compound	case	method	result
uncharged aqueous species [Y(C3H2O4)(OH)(H2O)4]	pentagonal bipyramidal, singlet, ligand bound by 2 carboxyl O; ligand, in any protonation state: malonate	ωB97M-V/SMD//B3LYP-D4 with no outer waters	HOMO energy -9.773 eV; LUMO energy (may be a diffuse state) 0.484 eV; continuum solvation energy -359.4 kJ/mol; dipole moment 28.83 D
[Pt(SO4)2(H2O)2]2- in aqueous media	square planar, singlet, ligand bound by 2 sulfuryl O; ligand, in any protonation state: sulfate	ωB97M-V/SMD//B3LYP-D4 with no outer waters	HOMO energy -9.326 eV; LUMO energy (may be a diffuse state) 0.655 eV; continuum solvation energy -863.1 kJ/mol; dipole moment (about the center of mass) 22.43 D
aqueous [Y(C2H4NO2)2(H2O)4]⁺	dodecahedral, singlet, ligand bound by 2 amine N and 2 carboxyl O; ligand, in any protonation state: glycinate	ωB97M-V/SMD//B3LYP-D4 with no outer waters	HOMO energy -10.056 eV; LUMO energy (may be a diffuse state) 0.438 eV; continuum solvation energy -541.5 kJ/mol; dipole moment (about the center of mass) 29.63 D
aqueous [Ta(C3H2O4)(C3H3O4)(OH)3]⁻	distorted octahedral, singlet, ligand bound by 3 carboxyl O, protonated at carboxyl O; ligand, in any protonation state: malonate	ωB97M-V/SMD//B3LYP-D4 with no outer waters	HOMO energy -10.260 eV; LUMO energy (may be a diffuse state) 0.683 eV; continuum solvation energy -259.0 kJ/mol; dipole moment (about the center of mass) 7.07 D
[TiO(C2H4O2)(OH)2]2- in aqueous media	distorted square pyramidal, singlet, ligand bound by 2 alcohol O; ligand, in any protonation state: ethylene glycol	ωB97M-V/SMD//B3LYP-D4 with no outer waters	HOMO energy -8.701 eV; LUMO energy (may be a diffuse state) 0.970 eV; continuum solvation energy -920.5 kJ/mol; dipole moment (about the center of mass) 9.51 D